Calculated properties

With GGA-PBE, we obtain for SnNb2C MAX phase a density of states within about 0.2 eV of the Fermi level of 0.450 states/eV per atom. With r²SCAN, we obtain for Al2Os6C (No. 123) (fixed Fe6Al2C cell) a density of states within about 0.2 eV of the Fermi level of 0.625 states/eV per atom. Calculations on AlIn2P2Sb (No. 156) with r2SCAN+D3(BJ) yield a density of states within about 0.2 eV of the Fermi level of 0.017 states/eV per atom. With GGA-PBEsol, we obtain for NiAs-type CrTe (P63/mmc) a density of states within about 0.2 eV of the Fermi level of 0.571 states/eV per atom, a mean Fermi velocity of 3.746 10⁵ m/s, a spin polarisation near the Fermi level of 41.06 % and a largest spin moment on one atom of 3.667 μB. When it is measured, the ordered moment is 2.45 μB (NiAs type, for Cr). Calculations on Nb3Ta3Al2 (Pmm2) with GGA-PBE yield a density of states within about 0.2 eV of the Fermi level of 1.399 states/eV per atom. With GGA-PBEsol, we obtain for PbSiCSn (No. 25) (fixed GeSiCSn cell) a density of states within about 0.2 eV of the Fermi level of 0.258 states/eV per atom. Calculations on Al3AsSe3 (No. 160) with revPBE yield a density of states within about 0.2 eV of the Fermi level of 0.535 states/eV per atom. Calculations on BaSb2 (No. 191) with GGA-PBE yield a density of states within about 0.2 eV of the Fermi level of 0.635 states/eV per atom and a mean Fermi velocity of 4.874 10⁵ m/s.